First-principles data

According to r²SCAN, Ca on Al's site next to La on Al's site in α-Al2O3 [R-3c] (charge -1) (remark: such values missed their lab check, which had only other elements) has an initial-state chemical shift of the aluminum 2p binding energy for one atom 2.5 Å from the centre of the defect, referenced to the perfect lattice of -0.58 eV and an initial-state chemical shift of the aluminum 2p binding energy for one atom 4.1 Å from the centre of the defect, referenced to the perfect lattice of -0.58 eV.